Within r2SCAN, CrCo₃ (Pm3̄m) (remark: doubtful: the cells may be in different spin or electronic states, so their differences needn't come from the stated change) is found to have a D(E) averaged from about 0.2 eV below to about 0.2 eV above EF of 1.198 states/eV per atom, a DOS spin polarization near EF of -19.56 % and a largest atomic spin magnetic moment of 1.190 μ_B.
Within PBEsol, PdAgZn₂ (P4/mmm) is found to have a D(E) averaged from about 0.2 eV below to about 0.2 eV above EF of 0.344 states/eV per atom, an average electron speed at the Fermi level of 8.888 10⁵ m/s, a G_VRH of 32.14 GPa, a Young's modulus (Voigt–Reuss–Hill average) of 89.21 GPa, a second-order elastic constant C11 of 174.1 GPa and a second-order elastic constant C12 of 103.7 GPa.
The (100) facet of Ti₂NbZn (I4/mmm) (5.9 Å thin film) was studied in LDA (VWN), where its D(E) averaged from about 0.2 eV below to about 0.2 eV above EF equals 1.435 states/eV per atom.
Within LDA, Mn2TiSe4 (Cm) is found to have a D(E) averaged from about 0.2 eV below to about 0.2 eV above EF of 0.618 states/eV per atom, a DOS spin polarization near EF of 1.68 % and a largest atomic spin magnetic moment of 4.424 μ_B.
The (101̄0) facet of Ta₂NbP₃ (R32) (6.6 Å thin film) was studied in HSE06 (remark: doubtful: the average over energy may be far from the value at the Fermi level itself, and can even change the other way), where its D(E) averaged from about 0.2 eV below to about 0.2 eV above EF equals 0.151 states/eV per atom.
Within r2SCAN, the (100) surface of Fe2Pd6Ag (C2/m) (8.1 Å film) is found to have a D(E) averaged from about 0.2 eV below to about 0.2 eV above EF of 0.506 states/eV per atom, a DOS spin polarization near EF of -39.93 % and a largest atomic spin magnetic moment of 3.440 μ_B.
Within vdW-DF2, a sheet of HfVS₂Se₂ (Pm) (2-layer) is found to have a D(E) averaged from about 0.2 eV below to about 0.2 eV above EF of 0.415 states/eV per atom, a DOS spin polarization near EF of 82.70 % and a largest atomic spin magnetic moment of 1.163 μ_B.
The (010) surface of V7Ru5 (Cmmm) (18.9 Å film) was studied in HSE06, where its D(E) averaged from about 0.2 eV below to about 0.2 eV above EF equals 0.625 states/eV per atom.
Within SG4, a (001) film of Ti₅WRu₆ (≈13-Å-thick layer, film plane {110} in the underlying cubic frame) is found to have a D(E) averaged from about 0.2 eV below to about 0.2 eV above EF of 0.625 states/eV per atom.
The (110) surface of Ca2Zn3Ge (Pmc21) (7.6 Å film) was studied in r²SCAN+SOC, where its D(E) averaged from about 0.2 eV below to about 0.2 eV above EF equals 0.559 states/eV per atom.
Within r2SCAN, the (001) surface of Nb2Ru (I4/mmm) (9.6 Å film) is found to have a D(E) averaged from about 0.2 eV below to about 0.2 eV above EF of 1.465 states/eV per atom.
Within PBEsol, the (110) facet of MoMn₂Ga (P4/mmm) (6.3 Å thin film) (remark: doubtful) is found to have a D(E) averaged from about 0.2 eV below to about 0.2 eV above EF of 0.893 states/eV per atom, a DOS spin polarization near EF of -51.04 % and a largest atomic spin magnetic moment of 1.937 μ_B.
Within PBEsol, MnCoGa (I4mm) is found to have a D(E) averaged from about 0.2 eV below to about 0.2 eV above EF of 0.990 states/eV per atom, an average electron speed at the Fermi level of 2.296 10⁵ m/s, a DOS spin polarization near EF of -47.78 %, a G_VRH of 42.25 GPa, a Young's modulus (Voigt–Reuss–Hill average) of 112.4 GPa and a second-order elastic constant C11 of 108.9 GPa.
Within optB88-vdW, ordered Sr₀.₃₇₅Ca₀.₆₂₅ (R3̄m) is found to have a D(E) averaged from about 0.2 eV below to about 0.2 eV above EF of 1.203 states/eV per atom.
Within r²SCAN+SOC, HfRu2Ge (Fm-3m) (remark: doubtful) is found to have a D(E) averaged from about 0.2 eV below to about 0.2 eV above EF of 0.082 states/eV per atom.
A sheet of HfMoSn₃Se₁₀ (Cm) (2-layer) was studied in TM, where its D(E) averaged from about 0.2 eV below to about 0.2 eV above EF equals 0.292 states/eV per atom.
The (001) facet of YScIr (Pnma) (17.1 Å thin film) was studied in r²SCAN+rVV10, where its D(E) averaged from about 0.2 eV below to about 0.2 eV above EF equals 0.848 states/eV per atom.
The (110) facet of Ni₃Fe (P4/mmm) (5.2 Å thin film) was studied in HSE12s, where its D(E) averaged from about 0.2 eV below to about 0.2 eV above EF equals 0.235 states/eV per atom, its DOS spin polarization near EF equals 3.66 % and its largest atomic spin magnetic moment equals 3.523 μ_B.
Within HSE06, the (100) surface of LuFe2Si2 (I4/mmm) (5.8 Å film) is found to have a D(E) averaged from about 0.2 eV below to about 0.2 eV above EF of 0.286 states/eV per atom, a DOS spin polarization near EF of 37.95 % and a largest atomic spin magnetic moment of 2.693 μ_B.
Within r²SCAN+D3(BJ), the (101) facet of Y₅PdCu₄ (P4/mmm) (10.1 Å thin film) is found to have a D(E) averaged from about 0.2 eV below to about 0.2 eV above EF of 0.659 states/eV per atom.
Within r2SCAN, the (101) surface of CuAl5 (P4/mmm) (5.4 Å film) is found to have a D(E) averaged from about 0.2 eV below to about 0.2 eV above EF of 0.446 states/eV per atom.
The (0001) facet of TiMo₄ (R3̄m) (13.6 Å thin film) was studied in LDA, where its D(E) averaged from about 0.2 eV below to about 0.2 eV above EF equals 0.676 states/eV per atom.
HfIn2 (Cmmm) was studied in LDA, where its D(E) averaged from about 0.2 eV below to about 0.2 eV above EF equals 0.373 states/eV per atom.
Within r2SCAN, Hf₂CSb (P6₃/mmc) is found to have a D(E) averaged from about 0.2 eV below to about 0.2 eV above EF of 0.442 states/eV per atom.